Calculated properties

polar orthorhombic (Pca21) HfO2 with Sc on 6.25% of the cation sites and compensating vacancies on 1.56% of the O sites, (111) film at +1% biaxial strain, one quasi-random Hf30Sc2O63 cell by r2SCAN+rVV10 → Sc effective coordination number 6.1
2H-aluminum nitride, Ca_Al-V_N associate, charge state -2 by DFT (r2SCAN) (remark: such values missed their lab check) → initial-state N 1s core-level shift ΔEB with respect to the perfect crystal for the atom at 3.3 Å from the defect centre -1.10 eV, initial-state N 1s core-level shift ΔEB with respect to the perfect crystal for the atom at 3.4 Å from the defect centre -1.23 eV, initial-state N 1s core-level shift ΔEB with respect to the perfect crystal for the atom at 3.6 Å from the defect centre -0.78 eV, initial-state N 1s core-level shift ΔEB with respect to the perfect crystal for the atom at 3.7 Å from the defect centre -1.11 eV, initial-state N 1s core-level shift ΔEB with respect to the perfect crystal for the atom at 3.8 Å from the defect centre -0.79 eV
bare GaAs(110) surface, Ta atom (bonded to 5 N, and to As of the surface) of intact adsorbed Ta(NMe2)5, θ = 0.74 nm⁻² by r2SCAN+rVV10 → Ta-N bond length (min) 1.99 Å, maximum bond distance r_max(Ta–N) 2.38 Å, d(Ta–As_surf) 2.99 Å, perpendicular height above the outermost heavy atom of the adsorbate-free substrate 2.8 Å
monoclinic HfO2 (space group P21/c), S on O's site next to Y on Hf's site, charge -1, on the O site with 3 Hf at 2.04 to 2.14 Å, atom: Y with 6 O at 2.16 to 2.36 Å and 1 S at 2.67 Å, part of the defect by DFT (r2SCAN) → net Bader charge on Y in the ground state 2.19 e
alpha-alumina (space group R-3c, rhombohedral), Ga_Al-Hf_Al associate, charge 0, spin 1/2, about C3 symmetry, nucleus: Hf with 6 O at 2.04 to 2.09 Å, part of the defect, 2.67 Å from the atom with the most spin by r2SCAN on HSE06 geometries (remark: this charge is never the stable one) → net unpaired spin inside the atomic Voronoi polyhedron 0.213 electrons
amorphous Ru60Si15O25, melt-quenched by r2SCAN on PBEsol geometries (remark: its elements have begun to separate, so it may depend on the cell's size; not fully relaxed; a learned potential made the glass) → DOS at the Fermi level 0.64 states/(eV atom)
metathesis reaction WH(O)Cl3 + AlH3 → WH2(O)Cl2 + AlH2Cl in the gas phase by ωB97M-V//ωB97X-D3(BJ) (ωB97X-V for some structures) (remark: not checked against measurements) → singlet TS enthalpy relative to isolated reactants (T = 298 K) -12.0 kJ/mol
non-crystalline In-Zn oxide of metal composition In:Zn = 1:5, O atom (of a hydroxyl; neighbours Zn at 2.04 Å (which has 4 O), Zn at 2.06 Å (4 O), In at 2.47 Å (6 O); H at 0.989 Å; 0.99 Å from the defect) at interstitial H (charge +1; as a hydroxyl; nearest metals Zn at 2.4 Å, Zn at 2.4 Å, Zn at 2.5 Å, In at 2.7 Å and Zn at 2.7 Å), spectrum broadened by 1 eV, photon energies calibrated using the experimental ZnO peak by r2SCAN with half a core hole (remark: not checked against measurements; a learned potential made the glass) → oxygen K-edge photoabsorption cross section at peak 1 of 3 0.95 Mb, peak absorption cross section at the oxygen K edge (2nd peak out of 3) 1.58 Mb, O K-edge XANES intensity at the top of peak 3 of 3 (as a cross section) 0.51 Mb
nitrided SiO2 film on the polar 4H-SiC surfaces, C atom (bonded to 1 H at 1.09 Å, 1 C at 1.70 Å and 2 Si at 1.85 Å; 4.1 Å from the defect's centre; 0.1 Å into the amorphous SiO2 from the interface at the Si face (0001) of 4H-SiC) at an O vacancy with added 2 H (charge +2; 1.3 Å into the amorphous SiO2 from the interface at the Si face (0001) of 4H-SiC) in a stack by HSE06 ΔSCF (remark: atoms' shifts narrowly missed their lab check; one small model of the interface; includes this model's interface dipole) → ΔEB(C 1s) relative to the mean EB inside the 4H-SiC without the defect 2.80 eV
amorphous 3:1:1 indium-gallium-zinc oxide, O atom (bonded to 2 In and 1 Ga; 3.58 Å from the defect) at an O vacancy (charge +2; the missing O was bonded to 3 In and 1 Zn; nearest metals Zn at 2.1 Å, In at 2.3 Å, In at 2.4 Å, In at 2.6 Å and Ga at 3.8 Å) by HSE06 on r2SCAN geometries (remark: such values missed their lab check; a learned potential made the glass) → C_Q (e²qQ/h) of ¹⁷O 5.42 MHz
interstitial H near the interface of SiO2 on relaxed Si0.25Ge0.75(001), 1.0 Å into the amorphous SiO2 from interface 2, bonded to 1 Ge + 1 Si at charge +1, bonded to 1 Si at charge -1, Fermi level at the VBM of Si0.25Ge0.75, against H2 molecules by hybrid DFT (HSE06) (remark: one site in one model; its depth differs with its charge; not checked against measurements) → ΔEf, charge state -1 1.94 eV
LiRh3 intermetallic (space group Imm2, orthorhombic), single-crystalline, (101) top surface, in-plane current with I ⟂ [11-1], specularity parameter p = 0 at all surfaces by r2SCAN + a Boltzmann size-effect model (remark: not checked against measurements; its bulk resistivity comes from a calculation that missed its lab check) → thin-film resistivity at 295 K and 5 nm thickness 20.3 micro-ohm cm, thin-film resistivity at 295 K and 10 nm thickness 16.9 micro-ohm cm, thin-film resistivity at 295 K and 20 nm thickness 14.9 micro-ohm cm
Si0.5Ge0.5(100)-(2×1), with one H on each dimer atom, etch step Cl2(g) → Cl (on the site's neighbour Ge) + Cl (on the site's own Si), with the surface's Si-Ge parted (the first reaction of Cl2 near the Si-Si back bond of (*Ge)(*GeH)(*Si)SiH), at a site with one Si that starts bonded to H at 1.49, Si at 2.36, Ge at 2.40 and Ge at 2.45 Å, 1.22 nm² cell by HSE06-D3(BJ)//r2SCAN+rVV10 (remark: r2SCAN+rVV10 missed its lab check on barriers; another bond may react more easily; one random arrangement of the alloy) → energy barrier from the adsorbed reactants to the transition state 0.53 eV, transition-state energy minus the sum of the isolated reactant energies 0.27 eV, reverse barrier height 3.51 eV, overall activation energy (maximum energy increase from any state to any subsequent state) 0.53 eV
slab model of the orthorhombic Pca21 HfO2 (100) surface (free-standing, 6 cation layers), c as the polar axis, adsorbate-free 1×2 supercell of area 51 Å² containing 2 Lu_Hf and 1 V_O, dopants in the first cation layer from the surface by one-shot HSE06 on r2SCAN+rVV10 orbitals and geometries (remark: the same calculation in r2SCAN+rVV10 missed its lab check; the doped film is only metastable; the doped film is only metastable with the dopants in the middle; includes a rearrangement of a face with the dopants in the middle) → ΔE_seg(Lu) relative to the middle of the film, < 0 if favorable -0.378 eV per Lu
polar Pca2₁ phase of ZrO2 with 3.12 cat.% Ba and 6.25 cat.% Ta, 0 GPa, one Zr29Ta2BaO64 quasirandom supercell, spatially uniform +P to −P switching, tetragonal pathway by DFT (r2SCAN) (remark: the same calculation in r2SCAN+rVV10 missed its lab check; real films switch at far lower fields) → Ec (intrinsic, max. path slope, forward) 12.3 MV/cm, intrinsic coercive field for backward switching, from the steepest slope of the energy path 6.8 MV/cm
clean InAs(110), reaction NH3(g) → NH2* + H* (dissociative adsorption; NH2 goes to the In atom and H to the As atom) at two bonded surface atoms (bare In and bare As), 1.57 nm² cell by HSE06-D3(BJ)//r2SCAN+rVV10 (remark: r2SCAN+rVV10 missed its lab check on barriers) → activation barrier from the adsorbed state 2.23 eV, ΔE‡ measured from the infinitely separated reactants 1.07 eV, activation energy of the reverse reaction 0.49 eV
fcc nickel, vacancy-assisted diffusion of substitutional Si on Ni sites, path: the lowest for long-range travel by DFT (PBEsol) (remark: a rival form or path lies close; the same calculation in RPBE missed its lab check) → migration volume ΔVm = ∂Em/∂P 1.6 Å3, biaxial strain sensitivity of the activation energy for migration, (111) plane, tension positive, signed minimum over orientations -39 meV/%, biaxial strain sensitivity of the activation energy for migration, (111) plane, tension positive, signed maximum over orientations -12 meV/%, min. dE_m/dε over orientations (uniaxial stress ∥ [100], tensile ε > 0) -78 meV/%, maximum strain derivative of the migration barrier over orientations, uniaxial stress along [100] (tensile strain positive) 30 meV/%
hydroxylated wurtzite ZnO(10-10), with 3.0 terminal OH, 3.0 bridging OH and 3.0 H2O per nm², C atom (in C4H10AlO; bonded to 3 H and C; one of 2 alike) of the adsorbed product of the step O-H* + AlMe2(OiPr) → O-AlMe(OiPr)* + CH4, coverage 0.75 per nm² by r2SCAN ΔSCF on r2SCAN+rVV10 geometries (remark: not checked against measurements; the product may have lower forms) → carbon 1s core-electron binding energy shift (ΔCEBE) relative to C bonded to 3 H and one C in gaseous (CH3)2AlOCH(CH3)2 -0.96 eV, initial-state part of the C 1s shift (relative to C bonded to 3 H and C in gaseous AlMe2(OiPr)) 0.12 eV, ΔBE_fs(C 1s) relative to C bonded to 3 H and C in gas-phase AlMe2(OiPr) -1.08 eV
m-zirconia, Sr_Zr-H_i associate, charge-state-specific ground-state geometry by hybrid DFT (HSE06) (remark: not checked against measurements) → defect relaxation volume in charge state -1 at EF = E_VBM 16.2 Å3, charge-state -1 relaxation volume, Fermi level pinned to the conduction band edge 16.8 Å3, rate of change of the formation energy with equibiaxial tensile strain in (001), charge -1, Fermi level at the top of the valence band -310 meV/%, dE^f/dε under [100] uniaxial tension, charge state -1, EF = EV -153 meV/%
gaseous VBr2, name: vanadium dibromide by binary-encounter-Bethe (BEB) theory on G0W0 levels//ωB97X-D3(BJ) (remark: not checked against measurements) → total ionization cross section at an incident electron energy of 70 eV 12.2 Å², total ionization cross section at an incident electron energy of 100 eV 11.6 Å², total ionization cross section at an incident electron energy of 200 eV 8.97 Å², total ionization cross section at an incident electron energy of 500 eV 5.21 Å², total ionization cross section at an incident electron energy of 1000 eV 3.15 Å²
vapor-phase conversion of Pt(CH3)2(CO)2 into Pt(CH3)2(NH2)2(CO)2 via N2H4 oxidative addition by PW6B95-D3(BJ) on a saddle from the learned potential OrbMol-v2 (remark: not checked against measurements; DFT didn't confirm this saddle) → relative electronic energy ΔE of the singlet TS (separated reactants as zero) 338.9 kJ/mol
the reaction CoCp(CO)2* → Co(cyclo[CCHCHCHCH])(CO)2* + H* on Co/Si-terminated CoSi(100) precovered with 20.5 Co per nm², 1.56 nm² cell by harmonic transition-state theory on RPBE//rev-vdW-DF2 (remark: may include the slab's own magnetism; may be too fast, as any rise to the separated fragments isn't counted) → log10 of the reaction probability per gas-surface collision at 300 °C -6.1
reaction of NbHF4 with H2 to form NbH2F3 and HF in the gas phase by PBE0-D3(BJ)//ωB97X-D3(BJ) (remark: the same calculation in ωB97M-V missed its lab check on activation energies; the saddle lies below the separated products) → singlet TS enthalpy relative to isolated reactants (T = 298 K) 136.6 kJ/mol
amorphous In-Ga oxide (In:Ga = 3:1), In atom (neighbours O at 2.08, 2.13, 2.17, 2.19, 2.42 and 2.44 Å; nearest metal In at 3.27 Å; 2.18 Å from the defect) at an O vacancy (charge +2; the missing O was bonded to 4 In; nearest metals In at 2.1 Å, In at 2.2 Å, In at 2.4 Å, In at 2.6 Å and In at 3.5 Å) by r2SCAN ΔSCF (remark: not checked against measurements; a learned potential made the glass; the structure isn't a minimum in HSE06; without the cell's charged background, about 0.2 eV higher per unit of positive charge) → core-electron binding energy shift ΔCEBE of In 3d from the In mean in the defect-free film 0.35 eV
Hf in place of one Ta atom 0.9 Å below the N-terminated ε-TaN(10-11) surface by rev-vdW-DF2 → vertical position of Hf above the clean surface's outermost atoms -0.78 Å, Hf offset from the lattice site 0.11 Å, d_min(Hf–N) 2.08 Å, d_min(Hf–Ta) 2.95 Å, Bader charge of the hafnium atom 1.64 e, maximum relaxation distance of any host atom 0.14 Å
titanium disilicide (space group Cmcm, orthorhombic), Sb impurity, element-rich limits at μi = μi(pure element) or where a vacancy formation energy reaches zero, other compounds neglected by optB86b-vdW on r2SCAN geometries (remark: not checked against measurements) → activation energy for interstitial diffusion at equilibrium under Ti-rich conditions, referenced to the most stable site 7.64 eV, activation energy for interstitial diffusion at equilibrium under Si-rich conditions, referenced to the most stable site 6.79 eV
amorphous In-Zn oxide (In:Zn = 1:2), In atom (neighbours O at 2.05, 2.05, 2.14, 2.19 and 2.35 Å; nearest metal Zn at 2.84 Å; 4.97 Å from the defect) at an O vacancy with one H 3.9 Å away (charge 0; as H on metal; the missing O was bonded to 1 In and 3 Zn; the metals nearest to the vacant site are In at 1.9 Å, Zn at 1.9 Å, In at 2.4 Å, In at 2.6 Å and Zn at 3.2 Å) by DFT (r2SCAN) (remark: not checked against measurements; a learned potential made the glass; it may ionize in a larger cell; this method's Ga and In couplings were 30 to 70% too small in two measured radicals; the isotropic part lacks core polarization; this form is never the stable one in HSE06) → isotropic hyperfine interaction with the indium-115 nucleus 38.7 MHz, principal ¹¹⁵In hyperfine coupling constant of least magnitude 37.0 MHz, second-strongest principal hyperfine coupling to the indium-115 nucleus 37.3 MHz, largest-magnitude eigenvalue of the In-115 hyperfine matrix 41.7 MHz
neutral aqueous hydrolysis of Si(OSiH3)(OH)2–OSiH3 (a cluster mimicking SiO2) at the Si–O bond, in neat water with 6 additional explicit waters, associative route by r2SCAN-D4/SMD//B3LYP-D4 (remark: this method missed its lab check; the change with temperature is unreliable) → common logarithm of the transition-state theory (TST) rate per bond per second in pure water at 80 °C 1.4, common logarithm of the transition-state theory (TST) rate per bond per second in pure water at 160 °C 1.6
β-gallium oxide (space group C2/m, monoclinic), Be_Ga, charge 0, spin 1/2, on the Ga site with 4 O at a mean 1.84 Å, about Cs symmetry, nucleus: Ga with 6 O at 1.94 to 2.09 Å, 4.19 Å from the atom with the most spin, mean of 2 alike by r2SCAN on HSE06 geometries → ⁶⁹Ga quadrupolar coupling constant CQ 9.01 MHz, net unpaired spin inside the atomic Voronoi polyhedron 0.000 electrons
initially clean Au(111) after adsorption of 10.3 O atoms per nm², cell area 0.87 nm² by r2SCAN+rVV10 (remark: a rebuilt layer, which a real surface needn't reach) → broken backbonds per supercell 34
splitting of CHOH* into CH* and OH* on the NiAl(100) surface with aluminum as the outermost layer by harmonic transition-state theory on r2SCAN+rVV10//rev-vdW-DF2 (remark: the same calculation in rev-vdW-DF2 missed its lab check on barriers) → 200 °C forward rate constant, log10(k/s⁻¹) 13.0, 300 °C forward rate constant, log10(k/s⁻¹) 13.1, 400 °C forward rate constant, log10(k/s⁻¹) 13.1, log10(k_rev/s⁻¹) at 300 °C, per site at unit coverages -7.1
amorphous In-Zn oxide (In:Zn = 2:1), H atom (neighbours Zn at 1.66 Å (which has 4 O), Zn at 1.91 Å (4 O), In at 2.35 Å (4 O); nearest O at 2.60 and 2.82 Å) at an O vacancy holding one H (charge 0; as H on metal; the missing O was bonded to 2 In and 1 Zn; nearest metals In at 2.1 Å, In at 2.2 Å, Zn at 2.8 Å, In at 3.5 Å and Zn at 3.7 Å) by DFT (r2SCAN) (remark: a learned potential made the glass; it may ionize in a larger cell; this form is never the stable one in HSE06) → Ns↑ − Ns↓ in the atom's PAW sphere 0.009 electrons